DFT results

According to r2SCAN+rVV10, the band of the bend of OH bonded to two Hf (mixed with the symmetric Hf-O stretch of OH bonded to two Hf; the 7th highest in wavenumber of 7 such; one mode per cell) at the reacting site after the step O-HfCl3* + H2O → O-HfCl2(OH)* + HCl (earlier: HfCl4 binds at O-H and loses Cl as HCl) on amorphous HfO$_{2}$ surface with 6.7 OH groups per nm² (1.2 nm² cell) (remark: not checked against measurements; one small patch, and a learned potential made the glass; the product may have lower forms) has an IR intensity per cell from the dynamic dipole normal to the surface of 0.5 km/mol.
According to DFT-PBEsol, the band of the As-H stretch of AsH2 bonded to Ge (2 modes per cell) at the reacting site after the step AsH3(g) → AsH2* + H* (at the two atoms of one dimer (bare Ge and bare Ge)) on clean Si(001)-2×1, with its top two layers of Ge (2.4 nm² cell) (remark: not checked against measurements; the product may have lower forms; rough, from few k-points) has an I$_{IR}$ per cell (in-plane, x + y) of 67 km/mol.